Calculated properties

## CuGeAsS (R3m, no. 160), (11-20) surface plane, t_film = 9.6 Å
r2SCAN-L results
E_vac − E_CBM: 4.66 eV